At the r2SCAN+rVV10 level, a shorted capacitor of polar (Pca21) Hf0.5Zr0.5O2 (001) between Ti-ended TiN(111) electrodes (8 cation planes thick, ordered alloy, rock-salt TiN strained to fit the film, abrupt single-domain model, polarization counted from cubic fluorite, with Al in place of the metal of the electrode's first plane at its top interface, polarized away from the top interface, at the interface that the polarization points away from) (remark: not checked against measurements; the film became distorted at an interface) shows an interfacial Hf–Al contact density (Hf in the film, Al in the electrode) of 8.8 per nm², a minimum d(Hf–Al) across the interface (film Hf, electrode Al) of 2.98 Å and an average Hf(film)–Al(electrode) bond length of 3.17 Å.